First-principles data

## gray antimony (Sb), initial space group R-3m
MACE-MPA-0 (machine-learned potential) results
remark: doubtful: it includes the strain energy of another functional's geometry
total energy with respect to the Pm-3m structure: -26.87 meV/atom

## tetragonal lanthanum aluminium oxide (I4/mcm)
MACE-MPA-0+D3(BJ) (machine-learned potential) results
total energy with respect to the Pm-3m structure: -4.73 meV/atom

## cubic lead hafnium oxide (Pm-3m), optimization started from an orthorhombic Pmmm cell
GGA-PBEsol results
total energy with respect to the Pm-3m structure: 0.00 meV/atom

## cubic PbTiO3 (Pm-3m), started as Pmmm
SevenNet-l3i5 (machine-learned potential) results
total energy with respect to the Pm-3m structure: 0.00 meV/atom

## tetragonal sodium metaniobate (P4mm)
GGA-PBEsol results
total energy with respect to the Pm-3m structure: -7.13 meV/atom

## orthorhombic barium metatitanate (Amm2)
revPBE results
remark: doubtful: it includes the strain energy of another functional's geometry
total energy with respect to the Pm-3m structure: -20.31 meV/atom